Simulation summary

- Ti2InN (space group R-3m), (0001) face: DFT (r2SCAN) E_surf 1.77 J m⁻²
- Mg4AuGaSi (space group P4/mmm), (112) face: DFT (r2SCAN) E_surf 0.78 J m⁻²
- KGaAl2SnP4 (space group P3m1), (11-20) surface: r2SCAN+rVV10 E_surf 0.91 J m⁻²
- TaTe5 (space group Cmcm), (041) face: r2SCAN+rVV10 E_surf 0.19 J m⁻²
- Ta2Nb2Re3 (space group I4/mmm), (107) face: DFT (PBEsol) E_surf 3.17 J m⁻²
- WFe2Zn (space group Fm-3m), (111) face: DFT (r2SCAN) E_surf 2.66 J m⁻²
- Rh3InBi2 (space group P6/mmm), (0001) face: r2SCAN+rVV10 E_surf 0.93 J m⁻²
- ScSe2 (space group C2/m), (100) face: DFT (r2SCAN) E_surf 0.46 J m⁻²
- aluminium chloride (space group Fddd), (011) face: DFT (r2SCAN) E_surf 0.08 J m⁻²
- BeAl2GeN4 (space group I-42m), (110) face: DFT (r2SCAN) E_surf 2.40 J m⁻²
- Cu2GaBS4 (space group Pna2_1), (120) face: DFT (r2SCAN) (remark: may be polar) E_surf 0.49 J m⁻²
- Ni8BeGe3 (space group Pm), (012) face, without spin polarization: DFT (r2SCAN) E_surf 1.85 J m⁻²